Calculated properties

When Ca/Si co-substituted Al0.67Sc0.33N in the layered hexagonal phase, kept flat, with cation-site fractions of 2.08% and 2.08%, respectively (zero pressure, one Al30Sc16SiCaN48 SQS) is calculated with r²SCAN+rVV10 (remark: not checked against measurements), the relative energy with respect to the wurtzite phase is 82.8 meV per formula unit. When an Y_Al-O_i pair in alpha-aluminum oxide in R-3c (charge +2, spin 1, about C1 symmetry, nucleus: O with 4 Al at 1.87 to 1.99 Å, 2.48 Å from the atom with the most spin) is calculated with HSE06, the p-orbital spin population in the atom's PAW sphere is 0.055 electrons. We ran transition-state theory with Eckart tunneling on PW6B95-D3(BJ)//ωB97X-D3(BJ) on the gas-phase abstraction Rh(acac)(cod) + CH3 → Rh(CH3C(O)CHC(CH2)O)(cod) + CH4 (acac: acetylacetonate, cod: 1,5-cyclooctadiene) (remark: not checked against measurements) and found that its log10 k at 100 °C (high-pressure limit, k in cm³ molecule⁻¹ s⁻¹) is -16.7, its log10 k at 200 °C (high-pressure limit, k in cm³ molecule⁻¹ s⁻¹) is -16.0, its log10 k at 300 °C (high-pressure limit, k in cm³ molecule⁻¹ s⁻¹) is -15.5 and its log10 k at 400 °C (high-pressure limit, k in cm³ molecule⁻¹ s⁻¹) is -15.1. When a C atom (in C4H12HfN2; bonded to 3 H and N; one of 4 alike) of the adsorbed product of the step Hf(NMe2)3* → Hf(NMe2)2* + NMe2* (earlier: Hf(NMe2)4 dissociates at its bond to NMe2) on clean (-111)-oriented monoclinic ZrO2 surface (surface coverage 0.75 nm⁻²) is calculated with PBEsol ΔSCF on r²SCAN+rVV10 geometries (remark: not checked against measurements; the product may have lower forms), the core-level C 1s binding-energy shift relative to C bonded to 3 H and N in gaseous Hf(NMe2)4, a mean over 8 such atoms is -0.05 eV. When a La_Hf-S_O pair in monoclinic hafnia in P21/c (charge 0, spin 1/2, on the O site with 3 Hf at a mean 2.08 Å, about C1 symmetry, nucleus: O with 3 Hf at 2.10 to 2.15 Å, 2.55 Å from the atom with the most spin) is calculated with HSE06 (remark: this charge is never the stable one; the sign means little, as η is near 1), the electric quadrupole interaction constant eQV_zz/h of O-17 is 1.51 MHz and the asymmetry parameter η is 0.96. We ran r²SCAN+rVV10 on a vacant O site near the boundary between HfO2/SiO2 and a Si0.5Ge0.5(001) layer constrained to the in-plane Si lattice constant (0.3 Å into the Si0.5Ge0.5 from interface 1, the upper (001) face of Si0.5Ge0.5 against SiO2, total charge 0, reaction: Si-Si + H2O → Si-OH + H-Si) (remark: one path at one site in one model; not checked against measurements) and found that its energy change from the isolated neutral site and gaseous H2O to the initial state is -1.84 eV, its E_TS relative to neutral site + H2O(g) is 1.37 eV and its energy of the final state with respect to the neutral site plus free H2O is -0.23 eV. When the gas-phase abstraction pathway from In(CH3)3 + NH2 to In(CH2)(CH3)2 + NH3 is calculated with ωB97X-D3(BJ), the R_C–H (reacting bond in reactant 1) is 1.10 angstrom, the Mayer bond order of the reacting C-H bond in the first reactant is 0.95, the Hirshfeld atomic charge on indium in reactant 1 is 0.60 e and the first-reactant Hirshfeld net charge on the reacting C is -0.31 e. When an O atom (bonded to 1 In and 2 Ga; 2.41 Å from the defect) at an O vacancy holding one H (charge -1; as H on metal; the missing O was bonded to 2 Ga and 1 Zn; nearest metals Ga at 1.5 Å, Ga at 1.5 Å, Zn at 2.0 Å, Zn at 3.8 Å and In at 3.8 Å) in a-InGaZnO4 is calculated with HSE06 on r²SCAN geometries (remark: such values missed their lab check; a learned potential made the glass; metals trap two of the electrons, and in HSE06 such forms are almost never as stable as charge +1), the ¹⁷O C_Q is 7.24 MHz. When Ta on Hf's site in HfZrO4 in Pc (polar orthorhombic phase, Hf and Zr in alternate (001) planes, charge -2, spin 1/2, about C1 symmetry, nucleus: O with 1 Hf at 2.06 Å, 2 Zr at 2.07 to 2.51 Å and 1 Ta at 2.10 Å, 2.1 Å from the atom with the most spin) is calculated with HSE06 (remark: this charge is never the stable one), the ¹⁷O A_iso is 0.09 MHz, the anisotropic part b of the ¹⁷O hyperfine interaction (A∥ = a_iso + 2b) is -4.54 MHz, the electric quadrupole interaction constant eQV_zz/h of O-17 is -1.32 MHz, the asymmetry parameter η is 0.67, the net spin within the atom's Voronoi cell is 0.052 electrons and the p-orbital spin population in the atom's PAW sphere is 0.010 electrons. We ran HSE06 on In_i in C-type scandia (lowest-energy state along the hop path) (remark: a rival form or path lies close; not checked against measurements) and found that its lowest principal value of the force dipole tensor at defect charge q = +1, Fermi level at the top of the valence band (positive when it dilates the crystal) is 19.9 eV, its middle principal elastic dipole moment at charge +1, Fermi level at VBM (sign convention: positive expands the crystal) is 19.9 eV and its most positive principal value of the elastic dipole tensor for charge state +1, Fermi level pinned at the VBM (positive for an expansive defect) is 22.9 eV. We ran r²SCAN+rVV10//rev-vdW-DF2 on Rh(hfac)(CO)2 adsorbed on Rh(111) precovered with 15.9 Zn per nm² (1.57 nm² cell, hfac: hexafluoroacetylacetonate) (remark: the same calculation in rev-vdW-DF2 missed its lab check on clean surfaces; the slab's lower magnetic state isn't used) and found that its adsorption energy E_ads (negative = bound) is -1.57 eV and its shift in adsorption energy vs. the clean surface (positive if weaker) is 2.69 eV. When O trapped at a vacancy of Si in Ti3SiC2 in P63/mmc is calculated with r2SCAN (remark: not checked against measurements; the lowest interstitial has a host atom off its site, which may take a high barrier to reach), the log10 of the vacancy-to-host-atom ratio at which half of the oxygen is trapped at 100 °C is -17.8, the log10 of the vacancy-to-host-atom ratio at which half of the oxygen is trapped at 400 °C is -10.0 and the log10 of the vacancy-to-host-atom ratio at which half of the oxygen is trapped at 800 °C is -6.3. When Os on Ti's site in tetragonal SrTiO3 in I4/mcm (charge +2, spin 1, about C1 symmetry, nucleus: O with 1 Os at 1.87 Å, 1 Ti at 2.15 Å and 2 Sr at 2.72 to 2.73 Å, 1.87 Å from the atom with the most spin, mean of 2 alike) is calculated with r²SCAN on HSE06 geometries (remark: some of the distortion may be the host's own), the electric quadrupole interaction constant eQV_zz/h of O-17 is 2.88 MHz and the net spin within the atom's Voronoi cell is 0.102 electrons. When a Zn atom (bonded to 3 O; 3.52 Å from the defect) at interstitial H (charge -1; as a hydroxyl; nearest metals Zn at 2.3 Å, Zn at 2.4 Å, Zn at 2.4 Å, Zn at 2.7 Å and Ga at 2.9 Å) in non-crystalline Ga-Zn oxide of metal composition Ga:Zn = 1:2 is calculated with LAK on r²SCAN geometries (remark: such values missed their lab check; a learned potential made the glass; it may ionize in a larger cell; metals trap two of the electrons, and in HSE06 such forms are almost never as stable as charge +1; includes a lasting rearrangement of the glass), the nuclear quadrupole coupling constant C_Q of ⁶⁷Zn is 53.7 MHz. When an ordered monolayer of the thiol C6H6S (R-SH → RS* + ½ H2, R = phenyl) on adsorbate-free θ-phase TaN(0001) with Ta as the top layer is calculated with optB88-vdW on rev-vdW-DF2 geometries (remark: this kind of calculation missed its lab check; at one density or more, a ring has leant over, and binds through its carbons), the grafting density giving the lowest per-molecule energy (of 3.36, 3.84 and 4.48) is 3.36 molecules/nm². When an O atom (bonded to 2 In and 2 Ga; 3.52 Å from the defect) at an O vacancy with one H 2.7 Å away (charge -1; as H on metal; the missing O was bonded to 1 In and 2 Ga; the metals nearest to the vacant site are Ga at 0.8 Å, In at 2.3 Å, Ga at 2.8 Å, Ga at 3.2 Å and Ga at 3.5 Å) in non-crystalline In-Ga oxide of metal composition In:Ga = 1:2 is calculated with r2SCAN (remark: not checked against measurements; a learned potential made the glass; metals trap two of the electrons, and in HSE06 such forms are almost never as stable as charge +1; without the cell's charged background, about 0.2 eV higher per unit of positive charge; with the core hole its sign may differ), the initial-state O 1s binding energy relative to the average for oxygen in the defect-free film is -0.34 eV and the initial-state contribution to the O 1s binding energy shift, referenced to the same atom with no defect present is 0.08 eV. When the band of the symmetric C-H stretch of CH3 bonded to C (one mode per cell) at the reacting site after the step O-H* + Hf(MeCp)2Me(OMe) → O-Hf(MeCp)Me(OMe)* + MeCpH on α-cristobalite SiO2(101) with 4.9 single silanols per nm² (1.6 nm² cell) is calculated with PBEsol (remark: not checked against measurements; the product may have lower forms), the out-of-plane IR intensity per cell is 13 km/mol. We ran ωB97M-V/C-PCM//B3LYP-D4 on Si–Ge bond cleavage in SiH2(GeH3)-GeH3 (a cluster model of SiGe) by OH⁻ in aqueous solution (cluster-continuum, 1 added explicit waters, etchant at 1 M, addition–elimination via an adduct) (remark: this method missed its lab check; with so few waters the separated reactants lie too high, so the etchant seems too reactive) and found that its Gibbs free energy change from the separated reactants to the product complex at 25 °C is -80.5 kJ mol⁻¹. We ran r2SCAN on a Ge_Si-H_i pair in β-silicon nitride in P63/m (total magnetic moment 1 μB for q = -2 and 0 μB for q = -3, metastable configuration at q = -3) (remark: it has rearranged away from the named sites; one charge is never the lowest (negative U); the pair isn't bound at some charges; one charge would lose its carrier to a band; such energies were too low in their lab check) and found that its Franck-Condon photoionization energy for electron release from charge -3 is 0.93 eV and its photon energy of vertical emission on hole capture at charge -3, if radiative is 4.06 eV. We ran G0W0@ωB97X-D3(BJ)//ωB97X-D3(BJ) on gaseous RhCp(C2H4)(CO) (name: carbonyl(cyclopentadienyl)(ethylene)rhodium) (remark: not checked against measurements) and found that its E_B of occupied level 7 (numbered from the HOMO, degenerate levels grouped) is 10.9 eV, its E_B of occupied level 8 (numbered from the HOMO, degenerate levels grouped) is 12.7 eV, its E_B of occupied level 9 (numbered from the HOMO, degenerate levels grouped) is 13.4 eV, its E_B of occupied level 10 (numbered from the HOMO, degenerate levels grouped) is 13.7 eV, its E_B of occupied level 11 (numbered from the HOMO, degenerate levels grouped) is 14.2 eV and its E_B of occupied level 12 (numbered from the HOMO, degenerate levels grouped) is 14.5 eV. We ran LAK on r²SCAN geometries on an O atom (bonded to 1 In, 1 Ga and 1 Zn; 2.93 Å from the defect) at an O vacancy holding one H (charge +1; as H on metal; the missing O was bonded to 2 In and 1 Ga; nearest metals Ga at 1.8 Å, In at 2.5 Å, In at 2.5 Å, Zn at 3.2 Å and In at 3.6 Å) in non-crystalline In–Ga–Zn oxide with [In]:[Ga]:[Zn] = 5:1:6 (remark: such values missed their lab check; a learned potential made the glass) and found that its ¹⁷O C_Q is 4.30 MHz. When near-interface O vacancy in SiO2/Si(110) (at a depth of 2.6 Å in amorphous SiO2 from interface 2, 2-fold coordinated by Si) is calculated with TASK (remark: one site in one model; shallow levels aren't counted), the stable charge state throughout the Si band gap is 0.00 e. When P impurity at the fcc-Cu Σ13(510)[001] STGB (substitutional at the most open Cu site, one solute per 0.98 nm²) is calculated with r2SCAN (remark: this method missed its lab check), the E_seg vs. substitutional solute in bulk Cu (E_seg < 0: segregation favored) is -0.08 eV. We ran DD-r²SCAN on an Au_Si-Li_i pair in diamond cubic silicon in Fd-3m (most stable configuration of each charge state) (remark: the spin is unsure) and found that its relaxation volume in charge state 0 is 8.8 Å³, its slope of the defect formation energy versus biaxial strain in the (001) plane (tensile positive) for charge state 0 is -69 meV/%, its lowest slope of formation energy vs. tensile strain among defect orientations, uniaxial stress along [110], charge 0 is -61 meV/% and its strain sensitivity of the defect formation energy under [110] uniaxial tensile stress, signed maximum over orientations (q = 0) is -3 meV/%. When an O atom (bonded to 1 Ga and 2 Zn; 3.53 Å from the defect) at interstitial H (charge +1; as a hydroxyl; nearest metals Ga at 2.3 Å, Ga at 2.6 Å, In at 2.7 Å, Ga at 2.8 Å and In at 3.0 Å) in non-crystalline In–Ga–Zn oxide with [In]:[Ga]:[Zn] = 1:2:1 is calculated with r2SCAN (remark: such values missed their lab check; a learned potential made the glass), the ¹⁷O C_Q is 4.93 MHz and the electric field gradient asymmetry parameter is 0.61. We ran ωB97M-V//ωB97X-D3(BJ) on the bimolecular oxidative-addition reaction between NiCl2(g) and CH3CH2I(g) producing Ni(C2H5)Cl2I(g) (remark: this method missed its lab check on activation energies; backside and radical paths weren't searched) and found that its activation enthalpy ΔH‡ at 298 K for the triplet pathway from isolated reactants is 116.7 kJ mol⁻¹. We ran RPBE ΔSCF on r²SCAN+rVV10 geometries on a surface Ir atom (bonded to 9 Ir, and to N of the adsorbate; 1.1 Å below the adsorbate-free surface's top heavy atom) beside intact adsorbed HNEt2 on (2×2) phase of fcc-site O on Ir(111) at 1/4 ML coverage (surface coverage 0.98 nm⁻²) (remark: its lab check passed, but had no case like this) and found that its Ir 4f7/2 core-level binding energy relative to E_F (calibrated against one experimental peak) is 60.43 eV and its Ir 4f7/2 BE shift from the substrate signal is -0.38 eV. When an H atom (neighbours Zn at 1.63 Å (which has 3 O), In at 1.77 Å (4 O); nearest O at 2.36 and 2.53 Å) at an O vacancy holding one H (charge -1; as H on metal; the missing O was bonded to 2 In and 2 Zn; nearest metals Zn at 1.7 Å, In at 1.9 Å, Zn at 2.2 Å, In at 2.4 Å and Zn at 3.3 Å) in non-crystalline In–Ga–Zn oxide with [In]:[Ga]:[Zn] = 3:1:1 is calculated with HSE06 on r²SCAN geometries (remark: such values missed their lab check, which had only other elements; a learned potential made the glass; it may ionize in a larger cell; metals trap two of the electrons, and in HSE06 such forms are almost never as stable as charge +1), the ²H quadrupole coupling C_Q (eQV_zz/h) is 0.097 MHz and the electric field gradient asymmetry parameter is 0.20. When a bilayer of GaSe-type Ga2SSe (S-Ga-Ga-Se from the bottom) on GaSe in AbbA CbbC stacking (anion positions in capital letters, lowest plane first, strained to remove the lattice mismatch) is calculated with r²SCAN+rVV10 (remark: not checked against measurements), the energy of the top of the valence band measured from the vacuum level on the upper side, at 0.14 of the distance from Γ to K is -5.666 eV, the layer 1 contribution to the VBM (layers counted from the bottom) is 62 %, the layer 2 contribution to the VBM (layers counted from the bottom) is 38 %, the conduction band minimum at Γ relative to the top vacuum level is -3.656 eV, the CBM weight on layer 1 from the bottom is 9 % and the CBM weight on layer 2 from the bottom is 91 %. When an O atom (bonded to 3 In; 3.21 Å from the defect) at interstitial H (charge -1; as H on metal; nearest metals Ga at 1.6 Å, Ga at 2.9 Å, In at 2.9 Å, In at 3.0 Å and Ga at 3.2 Å) in non-crystalline In-Ga oxide of metal composition In:Ga = 3:1 is calculated with LAK on r²SCAN geometries (remark: such values missed their lab check; a learned potential made the glass; usually not the lowest form at this charge), the ¹⁷O C_Q is 4.73 MHz. When HCOOH* → CHOH* + O* on Mo(321) precovered with 3.0 (CH3)3CN/nm² (cell cross-section 1.67 nm^2) is calculated with harmonic transition-state theory on r²SCAN+rVV10//rev-vdW-DF2 (remark: the same calculation in rev-vdW-DF2 missed its lab check on clean surfaces' barriers; the layer rearranges into a lower form than its reference; the layer has a lower arrangement that the search missed; counts from the reactant's rearranged layer; the search may have missed a lower arrangement of the layer), the log10 of the forward rate constant in s⁻¹ at 200 °C is 10.3, the log10 of the forward rate constant in s⁻¹ at 300 °C is 10.8, the log10 of the forward rate constant in s⁻¹ at 400 °C is 11.2 and the log10 of the reverse rate constant in s⁻¹ at 300 °C, per site at unit coverages is -1.4. We ran ωB97M-V/SMD//B3LYP-D4 on the aqueous cleavage of the Si-Si bond of SiF3-SiH(SiH3)2 (a cluster model of silicon) by F⁻ (3 further explicit waters, etchant at 1 mol/L, associative path) (remark: this method missed its lab check) and found that its electronic energy of adduct IM1 with respect to the separated reactants is -100.7 kJ mol⁻¹, its electronic energy at the second saddle point (forming Si···O bond) with the separated reactants taken as zero is -83.4 kJ mol⁻¹, its electronic energy change on forming the second intermediate (an adduct) from the isolated reactants is -97.2 kJ mol⁻¹, its electronic energy of the third transition state relative to the separated reactants (Si-Si breaks) is -51.5 kJ/mol, its electronic energy of the third intermediate relative to the separated reactants, with the bond broken and a new group on the center is -62.1 kJ mol⁻¹ and its 2-H-transfer TS4 electronic energy relative to the reactant asymptote is -57.9 kJ mol⁻¹.